Simulation summary

compound & symmetry & theory & remark & E$_{f}$ [eV atom⁻¹] & measured \\
\hline
ordered K$_{0.2}$Na$_{0.8}$Cl & #166 & AM05 & - & -1.78 & - \\
Pb$_{4}$CdTe$_{5}$ & #87 & PET-MAD-S 1.6 (machine-learned potential) & - & -0.50 & - \\
GeTe$_{3}$ & #123 & PET-OMAD-S (machine-learned potential) & - & -0.01 & - \\
AgCd$_{2}$AlSe$_{4}$ & #121 & PBEsol & - & -0.57 & - \\
Cu$_{4}$ZnGe$_{2}$ & #123 & vdW-DF3-opt2 & doubtful: it includes the strain energy of another functional's geometry & 0.09 & - \\
ZrSi & #63 & MS-B86bl & doubtful: it includes the strain energy of another functional's geometry & -0.46 & ZrSi (phase not stated): formation enthalpy = -35.4 kcal/mol, or -0.768 eV/atom (298 K) \\
MgAl$_{2}$Se$_{4}$ & #121 & TM & - & -0.95 & - \\
LaYInZn & #216 & AM05 & - & -0.39 & - \\